DD-PBE0 on HSE06 geometries run on monoclinic HfO₂ (space group No. 14), Ag substituting for Hf (Ag(Hf)), charge 0, spin 1/2, about C1 symmetry, nucleus: O with 3 Hf at 2.06 to 2.16 Å and 1 O at 2.36 Å, 2.36 Å from the atom with the most spin finished: isotropic ¹⁷O HFCC = -33.5 MHz, ¹⁷O anisotropic HFCC A_aniso (A∥ = A_iso + 2A_aniso) = -31.2 MHz, ¹⁷O quadrupole coupling constant = -2.49 MHz, net unpaired spin inside the atomic Voronoi polyhedron = 0.185 electrons
HSE06 run on monoclinic ZrO2 (space group P21/c), Ge on Zr's site next to Ge on Zr's site, charge -1, spin 1/2, about C1 symmetry, nucleus: O with 1 Ge at 1.87 Å and 2 Zr at 2.09 to 2.11 Å, 1.87 Å from the atom with the most spin (remark: this charge is never the stable one) finished: isotropic ¹⁷O HFCC = -20.3 MHz, ¹⁷O anisotropic HFCC A_aniso (A∥ = A_iso + 2A_aniso) = -9.91 MHz, ¹⁷O quadrupole coupling constant = -3.03 MHz, quadrupole asymmetry parameter = 0.62, net unpaired spin inside the atomic Voronoi polyhedron = 0.058 electrons, spin-up minus spin-down s occupation in the atom's PAW sphere = 0.003 electrons
DD-PBE0 on HSE06 geometries run on ZrHfO₄ (space group No. 7), Al substituting for Zr adjacent to Ti substituting for Hf (Al(Zr)–Ti(Hf)), polar orthorhombic phase, Hf and Zr in alternate (001) planes, charge -2, spin 1/2, about C1 symmetry, nucleus: O with 1 Ti at 2.11 Å, 2 Zr at 2.15 to 2.31 Å and 1 Hf at 2.18 Å, 2.11 Å from the atom with the most spin finished: isotropic ¹⁷O HFCC = 2.59 MHz, ¹⁷O anisotropic HFCC A_aniso (A∥ = A_iso + 2A_aniso) = -1.91 MHz, ¹⁷O quadrupole coupling constant = -1.05 MHz, net unpaired spin inside the atomic Voronoi polyhedron = 0.016 electrons
r2SCAN on HSE06 geometries run on monoclinic Ga₂O₃, Ca substituting for Ga adjacent to Zr substituting for Ga (Ca(Ga)–Zr(Ga)), charge +1, spin 1/2, on the Ga site with 6 O at a mean 2.00 Å and the Ga site with 6 O at a mean 2.00 Å, about C1 symmetry, nucleus: O with 3 Ga at 1.84 to 1.97 Å, 2.77 Å from the atom with the most spin (remark: in a test radical the isotropic part was over 25% off the all-electron value) finished: isotropic ¹⁷O HFCC = -20.1 MHz, ¹⁷O anisotropic HFCC A_aniso (A∥ = A_iso + 2A_aniso) = -17.6 MHz
r2SCAN on HSE06 geometries run on ZnO, Na substituting for Zn adjacent to S substituting for O (Na(Zn)–S(O)), charge 0, spin 1/2, about C3v symmetry, nucleus: O with 4 Zn at 1.96 to 1.98 Å, 3.21 Å from the atom with the most spin, mean of 3 alike (remark: this charge is never the stable one; in a test radical the isotropic part was over 25% off the all-electron value) finished: isotropic ¹⁷O HFCC = -8.05 MHz, ¹⁷O anisotropic HFCC A_aniso (A∥ = A_iso + 2A_aniso) = -7.92 MHz
r2SCAN on HSE06 geometries run on alpha-quartz SiO₂ (space group No. 154), S substituting for O adjacent to Zr substituting for Si (S(O)–Zr(Si)), charge +3, spin 1/2, about C1 symmetry, nucleus: O with 2 Si at 1.59 to 1.64 Å, 3.01 Å from the atom with the most spin (remark: in a test radical the isotropic part was over 25% off the all-electron value) finished: isotropic ¹⁷O HFCC = -6.67 MHz, ¹⁷O anisotropic HFCC A_aniso (A∥ = A_iso + 2A_aniso) = -2.22 MHz
HSE06 run on zircon (ZrSiO₄), Y substituting for Zr (Y(Zr)), charge +1, spin 1, about C1 symmetry, nucleus: O with 1 Si at 1.66 Å and 2 Zr at 2.13 to 2.81 Å, 5.08 Å from the atom with the most spin finished: isotropic ¹⁷O HFCC = -27.8 MHz, ¹⁷O anisotropic HFCC A_aniso (A∥ = A_iso + 2A_aniso) = -45.1 MHz, ¹⁷O quadrupole coupling constant = -9.55 MHz, quadrupole asymmetry parameter = 0.77, net unpaired spin inside the atomic Voronoi polyhedron = 0.560 electrons, spin-up minus spin-down s occupation in the atom's PAW sphere = 0.011 electrons
DD-PBE0 on HSE06 geometries run on α-Al2O3 (space group R-3c), Zn on Al's site next to Zr on Al's site, charge -1, spin 1/2, about C1 symmetry, nucleus: O with 3 Al at 1.81 to 1.94 Å and 1 Zr at 2.10 Å, 2.1 Å from the atom with the most spin finished: isotropic ¹⁷O HFCC = 0.44 MHz, ¹⁷O anisotropic HFCC A_aniso (A∥ = A_iso + 2A_aniso) = -5.54 MHz, ¹⁷O quadrupole coupling constant = 2.28 MHz, net unpaired spin inside the atomic Voronoi polyhedron = 0.063 electrons
r2SCAN on HSE06 geometries run on quartz-type GeO₂, F substituting for O adjacent to Si substituting for Ge (F(O)–Si(Ge)), charge 0, spin 1/2, about C1 symmetry, nucleus: O with 2 Ge at 1.74 to 1.78 Å, 1.78 Å from the atom with the most spin (remark: this charge is never the stable one; in a test radical the isotropic part was over 25% off the all-electron value) finished: isotropic ¹⁷O HFCC = -65.6 MHz, ¹⁷O anisotropic HFCC A_aniso (A∥ = A_iso + 2A_aniso) = -21.8 MHz
r2SCAN on HSE06 geometries run on cubic Y₂O₃ (space group No. 206), Zr substituting for Y adjacent to an Y-site vacancy (Zr(Y)–V(Y)), charge -1, spin 1/2, on the Y site with 6 O at a mean 2.28 Å and the Y site with 6 O at a mean 2.28 Å, about C1 symmetry, nucleus: O with 4 Y at 2.26 to 2.37 Å, 2.76 Å from the atom with the most spin (remark: this charge is never the stable one; in a test radical the isotropic part was over 25% off the all-electron value) finished: isotropic ¹⁷O HFCC = -9.69 MHz, ¹⁷O anisotropic HFCC A_aniso (A∥ = A_iso + 2A_aniso) = -10.8 MHz
DD-PBE0 on HSE06 geometries run on HfSiO4 (space group I41/amd), Ni on Hf's site, charge -1, spin 3/2, about Cs symmetry, nucleus: O with 1 Si at 1.62 Å, 1 Ni at 2.13 Å and 1 Hf at 2.21 Å, 2.13 Å from the atom with the most spin finished: isotropic ¹⁷O HFCC = -18.0 MHz, ¹⁷O anisotropic HFCC A_aniso (A∥ = A_iso + 2A_aniso) = -3.62 MHz, ¹⁷O quadrupole coupling constant = 3.73 MHz, net unpaired spin inside the atomic Voronoi polyhedron = 0.052 electrons
PBEsol on HSE06 geometries run on ZnGaInO₄ (space group No. 10), Mn substituting for Ga (Mn(Ga)), Ga and Zn ordered in rows, charge -1, spin 5/2, about Cs symmetry, nucleus: O with 2 Zn at 1.93 Å, 1 Ga at 2.01 Å and 1 Mn at 2.06 Å, 2.06 Å from the atom with the most spin finished: isotropic ¹⁷O HFCC = -9.13 MHz, ¹⁷O anisotropic HFCC A_aniso (A∥ = A_iso + 2A_aniso) = -0.99 MHz, ¹⁷O quadrupole coupling constant = 1.01 MHz, net unpaired spin inside the atomic Voronoi polyhedron = 0.086 electrons
HSE06 run on anatase (TiO₂), Bi substituting for Ti (Bi(Ti)), charge 0, spin 1/2, about D2d symmetry, nucleus: O with 3 Ti at 1.93 to 1.95 Å, 4.83 Å from the atom with the most spin, mean of 4 alike (remark: this charge is never the stable one) finished: isotropic ¹⁷O HFCC = -1.14 MHz, ¹⁷O anisotropic HFCC A_aniso (A∥ = A_iso + 2A_aniso) = -1.15 MHz, ¹⁷O quadrupole coupling constant = -1.53 MHz, quadrupole asymmetry parameter = 0.28, net unpaired spin inside the atomic Voronoi polyhedron = 0.006 electrons, PAW-sphere p spin population of the atom = 0.005 electrons
HSE06 run on cubic In₂O₃, Hf substituting for In adjacent to an In-site vacancy (Hf(In)–V(In)), charge -1, spin 1/2, on the In site with 6 O at a mean 2.18 Å and the In site with 6 O at a mean 2.19 Å, about C1 symmetry, nucleus: O with 4 In at 2.16 to 2.22 Å, 2.66 Å from the atom with the most spin (remark: this charge is never the stable one) finished: isotropic ¹⁷O HFCC = -6.47 MHz, ¹⁷O anisotropic HFCC A_aniso (A∥ = A_iso + 2A_aniso) = -10.2 MHz, net unpaired spin inside the atomic Voronoi polyhedron = 0.055 electrons, spin-up minus spin-down s occupation in the atom's PAW sphere = 0.001 electrons, PAW-sphere p spin population of the atom = 0.051 electrons
PBEsol on HSE06 geometries run on MgO, B substituting for Mg adjacent to F substituting for O (B(Mg)–F(O)), charge +1, spin 1/2, about Cs symmetry, nucleus: O with 5 Mg at 1.97 to 2.06 Å, 2.77 Å from the atom with the most spin, mean of 2 alike finished: isotropic ¹⁷O HFCC = -45.6 MHz, ¹⁷O anisotropic HFCC A_aniso (A∥ = A_iso + 2A_aniso) = -4.70 MHz, ¹⁷O quadrupole coupling constant = 1.19 MHz, net unpaired spin inside the atomic Voronoi polyhedron = 0.043 electrons